Simulation summary

When an I_Te center (4-fold site) in CsAlTe₂ [C2] (substituted fraction x = 1/16) is calculated with HSE06, the calculated gap between the highest occupied and lowest unoccupied levels is 1.354 eV, the net spin magnetization integrated over the cell is 1 μ_B and the maximum site-projected spin moment is 0.304 μ_B.

When an O_N center (next to 2 Hf, 2 Ti and 2 Zr) in HfZr₂TiN₂ [Amm2] (substituted fraction x = 1/8) is calculated with PBEsol, the substitution energy is -1.4 eV.

When a Va_Ga[0] center (site 1 of 3) in Ba₂PdAu₃Ga₄ [P4̄m2] (30-atom host supercell, chemical potentials taken from the elemental phases) is calculated with r2SCAN, the ΔEf is 0.9 eV.

We ran HSE06 on the (100) surface of Hf4CN [I41md] (3.8 Å film) and found that its D(E) averaged from about 0.2 eV below to about 0.2 eV above EF is 0.709 states/eV per atom.

We ran rVV10 on a Pb_Ta center in 2H-tantalum disulfide [P6₃/mmc] (substituted fraction x = 1/8) and found that its D(E) averaged from about 0.4 eV below to about 0.4 eV above EF is 0.625 states/eV per atom.

When an Al_Ga center in MnGaGe [P4/nmm] (substituted fraction x = 1/8) is calculated with r2SCAN, the substitution energy is -0.1 eV.

When Na substituting for Ca in Ca2PdAl3 [P63/mmc] (1 in 12) is calculated with OFR2 (remark: doubtful: it includes the strain energy of another functional's geometry), the substitution energy is 0.9 eV.

When the (110) Mn₂CoZn surface [P4mm] (8.0 Å thin film) is calculated with PBEsol (remark: doubtful), the D(E) averaged from about 0.2 eV below to about 0.2 eV above EF is 1.019 states/eV per atom, the spin polarisation of the electronic states near the Fermi level is 2.01 % and the maximum site-projected spin moment is 3.457 μ_B.